We ran r²SCAN on a Ga atom (neighbours O at 1.84, 1.85 and 1.87 Å; H at 1.65 Å; nearest metal Zn at 3.17 Å; 1.65 Å from the defect) at an O vacancy holding two H (charge +2; as one H on metal and a hydroxyl; the missing O was bonded to 1 In, 1 Ga and 2 Zn; nearest metals Ga at 1.8 Å, In at 2.1 Å, Zn at 2.4 Å, Zn at 2.5 Å and In at 3.5 Å) in a-InGaZnO<sub>4</sub> obtained at a quenching rate of 270 K ps⁻¹ (remark: such values missed their lab check; a learned potential made the glass; the sign means little, as η is near 1) and found that its C_Q(⁷¹Ga) is 9.9 MHz and its quadrupole asymmetry parameter η is 0.93.

When N atoms randomly occupying interstitial sites in RhAl (rhodium aluminide) [Pm-3m] (defect-to-lattice-site ratio 6.1:100, frozen ions, orientationally averaged) is calculated with LDA + Kubo-Greenwood on PBEsol geometries (remark: not checked against measurements; a cell changed shape, which a film might not allow; not fully relaxed), the residual (zero-temperature) resistivity is 174 μΩ cm and the residual resistivity per unit defect concentration is 28 μΩ cm per % of sites.

When Ta on Si's site in diamond cubic Si [Fd-3m] (charge 0, spin 1/2, about D2d symmetry) is calculated with PBEsol on HSE06 geometries, the total net spin on silicon atoms is 0.45 electrons and the total net spin on tantalum atoms is 0.55 electrons.

When adsorbed MoBr on Mo(321) is calculated with optB88-vdW//rev-vdW-DF2 (remark: the same calculation in rev-vdW-DF2 missed its lab check; some starts fell apart, so it may be short-lived), the ΔE<sub>f</sub> (vs. Mo(s), HBr(g), H<sub>2</sub>(g)) is -2.08 eV.

When the reaction O-H* + Ru(PhEt)(Et-chd) → O-Ru(PhEt)(Et-chd·H)* (Ru(PhEt)(Et-chd) = (1-ethyl-1,4-cyclohexadiene)(ethylbenzene)ruthenium) at a full inhibitor layer of trimethoxy(propyl)silane (bound by Si(nPr)(OMe)3 + H* → SiC5H13O2* + CH4O; 2.8 per nm²) on non-crystalline SiO<sub>2</sub> with 4.1 surface OH groups per square nanometer (lateral cell area: 1.45 nm²) is calculated with optB88-vdW//r²SCAN+rVV10 (remark: not checked against measurements; a structure isn't fully relaxed; from a constrained structure, not a true saddle; one patch of a glass that a learned potential made; the slab has a lower form), the transition-state energy relative to the separated reactants is 5.37 eV and the shift of the transition-state energy by the inhibitor, inhibited less uninhibited surface, each at its best site is 6.54 eV.

We ran r²SCAN+rVV10 on the 10-cation-layer rutile (P42/mnm) TiO<sub>2</sub>(001) slab in vacuum (2×2 cell, with 2 × (O replaced by 2 F) on each face per 84 Å² cell) (remark: not checked against measurements) and found that its mean cation–fluorine bond length for 1-fold coordinated surface fluorine is 1.77 Å, its average Bader charge q(F) at surface sites with 1 nearest-neighbour cation is -0.62 e, its mean surface M–(μ_2-F) bond distance is 2.00 Å, its ⟨q<sub>Bader</sub>⟩ of surface F_2c is -0.73 e, its mean surface M–(μ_2-O) bond distance is 1.83 Å and its ⟨q<sub>Bader</sub>⟩ of surface O_2c is -1.09 e.

We ran r²SCAN+rVV10//rev-vdW-DF2 on the reaction TiCpCl3* + H* → TiCpCl2* + HCl* on Al-terminated Al3Ti(110) (remark: the same calculation in rev-vdW-DF2 missed its lab check; may include the slab's own magnetism; only an estimate, as no saddle converged) and found that its E<sub>act</sub> vs. separately adsorbed reactants is 0.91 eV.

We ran RPBE ΔSCF on r²SCAN+rVV10 geometries on a Mo atom (bonded to 6 F, and to O of the surface) of intact adsorbed MoF6 on Ru(0001) with a quarter monolayer of atomic oxygen adsorbed at hcp hollows in a (2×2) arrangement (θ = 0.99 nm⁻²) (remark: its lab check passed, but had no case like this; partly dissociated, with a bond stretched by over 18%; its calibration, in a metal, may not carry over; less sure for a transition metal in a compound) and found that its Mo 3d5/2 binding energy (referenced to the Fermi level, calibrated to one measured line) is 230.62 eV.

We ran r²SCAN on HSE06 geometries on N substituting for O paired with N substituting for O in α-aluminum oxide (charge +1, spin 1/2, about C1 symmetry, nucleus: Al with 5 O at 1.84 to 1.99 Å and 1 N at 1.93 Å, 1.93 Å from the atom with the most spin) and found that its atomic spin population (Voronoi partitioning) is 0.000 electrons.

When Cu substituting for Y in cubic yttria [Ia-3] (lowest-energy structure taken separately for each charge) is calculated with DD-r²SCAN (remark: not checked against measurements), the relaxation volume in charge state -2 with the Fermi level at the valence band maximum is 4.9 Å³, the trace of the relaxation volume tensor for q = -2, E<sub>F</sub> at the CBM is -4.5 Å³, the minimum dE_f/dε over defect orientations for biaxial tensile strain in the (001) plane, q = -2, E<sub>F</sub> at the VBM is -66 meV/%, the upper bound over defect orientations of the formation energy change per unit tensile biaxial strain in the (001) plane, charge -2, Fermi level at VBM is -30 meV/%, the dE_f/dε for uniaxial stress ∥ [110] (ε > 0 in tension, q = -2, E<sub>F</sub> = E<sub>VBM</sub>, min. over orientations) is -44 meV/% and the max ∂E<sub>form</sub>/∂ε for [110] uniaxial stress, tension positive, maximum taken over orientations, charge state q = -2, ε<sub>F</sub> = VBM is 11 meV/%.

We ran ωB97M-V/SMD//B3LYP-D4 with 12 explicit outer waters on the aqueous equilibrium HF ⇌ F⁻ + H⁺ (remark: the method's mean absolute error on like measurements is 1.1 log units) and found that its acid ionization constant (pK_a) at 25 °C is 1.9 and its standard reaction free energy ΔG° at 25 °C is 11.0 kJ mol⁻¹.

When C substituting for O paired with C substituting for O in monoclinic hafnia (charge +1, spin 1/2, on the O site with 3 Hf at a mean 2.08 Å and the O site with 3 Hf at a mean 2.08 Å, about C1 symmetry, nucleus: C with 1 C at 1.30 Å and 3 Hf at 2.29 to 2.62 Å, part of the defect and with the most spin) is calculated with HSE, the A(¹³C) principal value (smallest in magnitude) is -19.8 MHz, the principal ¹³C hyperfine coupling constant of intermediate magnitude is -23.0 MHz, the largest-magnitude principal value of the ¹³C hyperfine tensor is 46.0 MHz and the core polarisation term of the ¹³C isotropic HFCC is -22.8 MHz.

We ran r²SCAN+rVV10//rev-vdW-DF2 on SiH<sub>3</sub>CH<sub>3</sub> adsorbate on the silicon-terminated (112) face of tetragonal-phase WSi<sub>2</sub> (remark: the same calculation in rev-vdW-DF2 missed its lab check) and found that its adsorption energy E<sub>ads</sub> (negative = bound) is -0.32 eV and its formation energy E<sub>f</sub> with respect to gaseous CH<sub>4</sub>, SiH<sub>4</sub> and H<sub>2</sub> is -0.06 eV.

We ran LAK on r²SCAN geometries on a Zn atom (bonded to 4 O; 2.63 Å from the defect) at an O vacancy (charge +2; the missing O was bonded to 2 In and 1 Ga; nearest metals In at 2.3 Å, In at 2.3 Å, Ga at 2.4 Å, Zn at 2.6 Å and Zn at 3.4 Å) in amorphous phase of In-Ga-Zn-O with 4:2:3 cation stoichiometry (remark: such values missed their lab check; a learned potential made the glass) and found that its ⁶⁷Zn quadrupole coupling constant (C_Q) is 21.1 MHz.

When the CoF<sub>2</sub> + O⁺ + 2e⁻ channel in the electron ionization of gas-phase CoOF<sub>2</sub> is calculated with ωB97M-V//ωB97X-D3(BJ) (remark: not checked against measurements), the minimum energy thermochemically required for the reaction at 0 K is 15.20 eV.

When fcc Rh(100) roughened by a half-monolayer strip of its own atoms between two straight steps (terraces ~13.4 Å wide, 72 Å² lateral cell) is calculated with r²SCAN + Boltzmann transport (remark: this method missed its lab check), the surface diffuseness 1 − p (0 = fully specular) is 0.628, the current-direction-averaged slope of film resistivity versus inverse thickness per surface, thick-film limit is 4.18 μΩ cm nm, the surface-induced resistivity increment times thickness, Δρ<sub>s</sub>·d, per surface (thick film, step-parallel transport along [011]) is 3.48 μΩ cm nm and the size-effect resistivity increase × thickness for one surface (thick film, J ∥ [01-1], J ⊥ steps) is 4.87 μΩ cm nm.

We ran HSE on tetragonal (P42/nmc) ZrO2 with Al on 6.25% of the cation sites and compensating vacancies on 1.56% of the O sites (stress-free, one quasi-random Zr30Al2O63 cell) (remark: not checked against measurements) and found that its one third of the trace of the optical dielectric tensor is 4.61.

When Ga substituting for Ti in TiSi<sub>2</sub> (titanium disilicide) [Fddd] (a < b < c) is calculated with PBEsol + defect scattering theory (remark: not checked against measurements), the Δρ<sub>0</sub>,avg/c in the dilute limit is 34.1 μΩ cm per at.%.

We ran optB88-vdW on rev-vdW-DF2 geometries on an ordered monolayer of the amine C6H7N (R-NH2 → RNH2*, R = phenyl) on clean W(110) (remark: this kind of calculation missed its lab check) and found that its SAM packing density with the lowest energy per adsorbate (3.54 vs 4.04 vs 4.72) is 3.54 molecules/nm².

We ran r²SCAN-D4/SMD//B3LYP-D4 on the aqueous cleavage of the Si-Si bond of SiH2F-SiH3 (a cluster model of silicon) by water (3 further explicit waters, in pure water, associative path) (remark: this method missed its lab check; the vibrations don't confirm a saddle) and found that its Δ‡G at 25 °C (greatest increase from the reactants or any preceding local minimum) is 84.0 kJ mol⁻¹ and its log10 k (Eyring, per bond, k in s⁻¹, 25 °C, pure water) is -1.9.

When the band of the antisymmetric C-H stretch of CH3 bonded to C (6 modes per cell) at the reacting site after the step O-H* + Hf(NEtMe)4 → O-Hf(NEtMe)3* + HNEtMe on 2×1-reconstructed (100) face of germanium with each row consisting of identically oriented OH–Ge–Ge–H dimers (lateral cell size 1.3 nm²) is calculated with r²SCAN+rVV10 (remark: not checked against measurements; this method's intensities are noisy on Si and Ge, and weak ones by twofold or more; the product may have lower forms), the infrared band strength per cell for out-of-plane polarisation is 46 km/mol.

When an H atom (of a hydroxyl; nearest O at 1.000 and 1.62 Å; its O has Zn at 2.03 Å (which has 5 O), In at 2.18 Å (6 O), In at 2.36 Å (6 O)) at interstitial H (charge -1; as a hydroxyl; nearest metals Zn at 2.5 Å, In at 2.6 Å, In at 2.8 Å, In at 2.9 Å and In at 2.9 Å) in amorphous In-Zn oxide (In:Zn = 5:1) is calculated with HSE06 on r²SCAN geometries (remark: such values missed their lab check, which had only other elements; a learned potential made the glass; it may ionize in a larger cell; metals trap two of the electrons, and in HSE06 such forms are almost never as stable as charge +1; includes a lasting rearrangement of the glass), the ²H QCC (C_Q) is 0.190 MHz and the quadrupole asymmetry parameter η is 0.02.

We ran HSE06-D3(BJ)//r²SCAN+rVV10 on the reaction Ru(EtCp)2 → C14H17Ru* + H* (by C-H scission; Ru(EtCp)2 = bis(ethylcyclopentadienyl)ruthenium) at a full inhibitor layer of acetic acid (bound by AcOH + OH* → C2H3O2* + H2O; 5.7 per nm²) on wurtzite CoO(0001) with 5.7 bridging OH per nm² (a model of cobalt's native oxide) (1.40 nm² cell) (remark: not checked against measurements) and found that its E(adsorbed products) − E(separated reactants) is 2.12 eV.

When Co substituting for Nb in Nb<sub>2</sub>N (diniobium nitride) [P-31m] is calculated with optB86b-vdW on r²SCAN geometries (remark: not checked against measurements), the E<sub>sol</sub>(Co), μ_Co = E<sub>bulk</sub>(Co), μ_Nb = E<sub>bulk</sub>(Nb) is 2.42 eV.

When an isolated pair of neutral B and Te atoms (lowest electronic state found, the interaction energy over the bare nuclei's repulsion) is calculated with scalar-relativistic r²SCAN (remark: not checked against measurements), the screening function χ at an internuclear separation of 1.6 Å is -0.000621 and the screening function χ at an internuclear separation of 1.8 Å is -0.00185.

When gaseous RhF(NH2) (name: amidofluororhodium) is calculated with PBE0-D3(BJ)//ωB97X-D3(BJ) (remark: a ground state's spin is unsure), the electronic energy of the doublet relative to the quartet is 0.17 eV.

We ran r²SCAN+rVV10 on calcium-doped HfO<sub>2</sub>, antipolar orthorhombic phase (Pbca), 3.12% of cation sites doped, 1.56% of oxygen sites vacant as compensation (on a (111) polar-phase template at +3% epitaxial strain, in its own energetically favored orientation, one Hf<sub>31</sub>CaO<sub>63</sub> quasirandom configuration) and found that its average AIM (Bader) charge of Ca is 1.60 e, its average AIM (Bader) charge of Hf is 2.73 e and its average AIM (Bader) charge of O is -1.37 e.

When gaseous RhCl2Br (name: bromodichlororhodium) is calculated with ωB97M-V//ωB97X-D3(BJ) (remark: a ground state's spin is unsure), the S–T gap E<sub>triplet</sub> − E<sub>singlet</sub> (without ZPVE) is 0.02 eV and the electronic energy of the quintet relative to the singlet is 0.40 eV.

We ran harmonic transition-state theory on r²SCAN+rVV10//rev-vdW-DF2 on the PH<sub>2</sub>* ⟶ PH* + H* dissociation on the mixed Ru/Si-terminated (110) facet of RuSi (CsCl type) (remark: the same calculation in rev-vdW-DF2 missed its lab check on barriers) and found that its decadic logarithm of the forward rate coefficient in s⁻¹ at 200 °C is 6.1, its decadic logarithm of the forward rate coefficient in s⁻¹ at 300 °C is 7.3, its decadic logarithm of the forward rate coefficient in s⁻¹ at 400 °C is 8.2 and its log10 of the reverse rate constant in s⁻¹ at 300 °C, per site at unit coverages is 8.6.

We ran rev-vdW-DF2 on Rh<sub>3</sub>P<sub>2</sub> [P-4m2] (remark: has imaginary modes) and found that its V/N is 14.0 Å³/atom.

When (001)-oriented polar orthorhombic Hf<sub>0.5</sub>Zr<sub>0.5</sub>O<sub>2</sub> (space group Pca2_1) between short-circuited titanium-terminated TiN(111) electrodes (8 cation planes thick, ordered alloy, rock-salt TiN strained to fit the film, abrupt single-domain model, polarization counted from cubic fluorite, with 1 O removed for each outermost cation at its top interface, polarized away from the top interface, at the interface that the polarization points away from) is calculated with r²SCAN+rVV10 (remark: not checked against measurements; the film became distorted at an interface), the areal density of Zr(film)–Ti(electrode) contacts is 13.9 per nm², the minimum Zr(film)–Ti(electrode) interatomic distance d<sub>min</sub> is 2.95 Å, the mean contact distance d(Zr_film–Ti_electrode) is 3.37 Å, the areal density of Hf(film)–Ti(electrode) contacts is 13.9 per nm², the minimum Hf(film)–Ti(electrode) interatomic distance d<sub>min</sub> is 2.98 Å and the mean contact distance d(Hf_film–Ti_electrode) is 3.39 Å.

We ran ωB97M-V/SMD//B3LYP-D4 with 12 explicit outer waters on the aqueous protolytic equilibrium [Fe(C<sub>6</sub>H<sub>5</sub>O<sub>2</sub>)(H<sub>2</sub>O)<sub>4</sub>]²⁺ ⇄ [Fe(C<sub>6</sub>H<sub>4</sub>O<sub>2</sub>)(H<sub>2</sub>O)<sub>4</sub>]⁺ + H⁺ (ligand, in any protonation state: catecholate) (remark: this method missed its lab check; the method's mean absolute error on like measurements is 1.6 log units; a ligand is largely a radical, so the oxidation state is only formal) and found that its acid ionization constant (pK_a) at 25 °C is -3.6 and its standard reaction free energy ΔG° at 25 °C is -20.7 kJ mol⁻¹.